Simulation summary

compound & case & functional & remark & result \\
\hline
SiO2(101) (α-cristobalite, 4.9 single silanols/nm²) & reaction OH* + tBuOH → OtBu* + H2O (surface group's replacement), 1.63 nm² surface cell & r2SCAN+rVV10 & - & highest occupied level of the slab (before the step, relative to vacuum) -8.31 eV; lowest unoccupied level of the slab (before the step, relative to vacuum) -1.59 eV; change in the cell's outward dipole (at the transition state, from the surface before the step) 0.49 e Å \\
NH2/NH-terminated β-Si3N4(0001) (6.0 and 6.0 nm⁻², respectively) & reaction N-SiH2Cl* + N → N-SiHCl* + NH (hydrogen abstraction by a radical; following N-H* + SiH2Cl2 → N-SiH2Cl* + HCl; the grafted Si is bonded to one NH of the surface), 1.50 nm² surface cell & r2SCAN+rVV10 & - & highest occupied level of the slab (after the step, with any gaseous product gone, relative to vacuum) -4.78 eV; lowest unoccupied level of the slab (after the step, with any gaseous product gone, relative to vacuum) -2.63 eV; change in the cell's outward dipole (after the step, with any gaseous product gone, from the surface before the step) -0.06 e Å \\
hydroxylated monoclinic HfO2(001), with 7.6 bridging OH per nm² & reaction O-H* + O-Zr(C5H5)(NMe2)2* → (O)2Zr(C5H5)(NMe2)* + HNMe2 (later ligand exchange; following O-H* + ZrCp(NMe2)3 → O-Zr(C5H5)(NMe2)2* + HNMe2; the grafted Zr is bonded to two O and one OH of the surface), 1.06 nm² surface cell & r2SCAN+rVV10 & - & highest occupied level of the slab (before the step, relative to vacuum) -5.27 eV; lowest unoccupied level of the slab (before the step, relative to vacuum) -1.61 eV; highest occupied level of the slab (after the step, with any gaseous product gone, relative to vacuum) -5.38 eV; lowest unoccupied level of the slab (after the step, with any gaseous product gone, relative to vacuum) -2.04 eV \\
hydroxylated α-phase Al2O3(0001) at 15.3 bridging OH per nm² & reaction O-H* + AlH3(NMe3) → O-AlH2(NMe3)* + H2 (first ligand exchange), 1.37 nm² surface cell & r2SCAN+rVV10 & - & highest occupied level of the slab (before the step, relative to vacuum) -5.57 eV; lowest unoccupied level of the slab (before the step, relative to vacuum) -0.60 eV; highest occupied level of the slab (after the step, with any gaseous product gone, relative to vacuum) -5.18 eV; lowest unoccupied level of the slab (after the step, with any gaseous product gone, relative to vacuum) -0.36 eV \\
clean InP(001)-2×4 with mixed dimers & reaction H2Se(g) → SeH* + H* (dissociative adsorption; SeH goes to the In atom and H to the P atom) at the two atoms of one dimer (bare In and bare P), 2.77 nm² cell & r2SCAN+rVV10 & its k-points omit Γ, so the gap may be too wide & highest occupied level of the slab (before the step, relative to vacuum) -4.67 eV; lowest unoccupied level of the slab (before the step, relative to vacuum) -3.30 eV \\
Si0.5Ge0.5(100)-2×1 with one H saturating the dangling bond of each dimer atom & etch step (*Si)SiH3 + *Ge-H → *Si-*Ge + SiH4(g) (SiH4 leaving, with a neighbour's H; once the site has reacted with 2 H2), starting coordination of the Si site: 3 H at 1.48, 1.49, 1.49 Å + 1 Si at 2.35 Å, scissile bond 2.35 Å, A_cell = 1.22 nm² & r2SCAN+rVV10 & its k-points omit Γ, so the gap may be too wide; one random arrangement of the alloy & highest occupied level of the slab (before the step, relative to vacuum) -5.10 eV; lowest unoccupied level of the slab (before the step, relative to vacuum) -3.30 eV \\
pristine rutile SnO2(110) & etch step ClF3(g) → ClF2 (on 1 O) + F (on 1 Sn) (ClF3 breaking its Cl-F bond), 1.29 nm² supercell & r2SCAN+rVV10 & sensitive to the slab's thickness & highest occupied level of the slab (before the step, relative to vacuum) -7.83 eV; lowest unoccupied level of the slab (before the step, relative to vacuum) -6.43 eV; change in the cell's outward dipole (with the products adsorbed, from the surface before the step) -0.15 e Å \\
(2×1)-reconstructed Si(100) surface with each dimer atom capped by a single H & etch step (*Si)2(*SiH)Si• + SF4(g) → (*Si)2(*SiH)SiF + SF3(g) (the dangling bond taking F from SF4), 1.18 nm² supercell & r2SCAN+rVV10 & its k-points omit Γ, so the gap may be too wide & highest occupied level of the slab (before the step, relative to vacuum) -5.10 eV; lowest unoccupied level of the slab (before the step, relative to vacuum) -3.97 eV \\
Ge(100)-(2×1) saturated with coadsorbed OH and H (one of each per dimer, OH in a same-side arrangement along the row) & etch step (*Ge)2(*GeH)Ge(OH) + HCl(g) → (*Ge)2GeCl(OH) + *GeH2 (HCl breaking the Ge-Ge dimer bond), at the Ge initially bonded to O at 1.80 Å and to Ge at 2.44, 2.45 and 2.51 Å, breaking its 2.51 Å bond, 1.28 nm² cell & r2SCAN+rVV10 & its k-points omit Γ, so the gap may be too wide & highest occupied level of the slab (before the step, relative to vacuum) -5.08 eV; lowest unoccupied level of the slab (before the step, relative to vacuum) -3.68 eV \\
clean La2O3(0001) (hexagonal polymorph) & etch step HF(g) → F (on 1 La) + H (on 1 O) (HF splitting its H-F bond, starting over La and O), 1.20 nm² supercell & r2SCAN+rVV10 & - & highest occupied level of the slab (before the step, relative to vacuum) -5.80 eV; lowest unoccupied level of the slab (before the step, relative to vacuum) -1.34 eV; change in the cell's outward dipole (with the products adsorbed, from the surface before the step) -0.36 e Å \\
SiC (4H polytype, (0001) surface, each top Si singly H-terminated) & etch step (*C)3Si• + IF5(g) → (*C)3SiF + IF4(g) (the dangling bond taking F from IF5), 0.98 nm² supercell & r2SCAN+rVV10 & on the hexagonally stacked one of this polytype's two terraces & highest occupied level of the slab (before the step, relative to vacuum) -5.37 eV; lowest unoccupied level of the slab (before the step, relative to vacuum) -3.63 eV; highest occupied level of the slab (after the step, with any gaseous product gone, relative to vacuum) -6.31 eV; lowest unoccupied level of the slab (after the step, with any gaseous product gone, relative to vacuum) -3.49 eV \\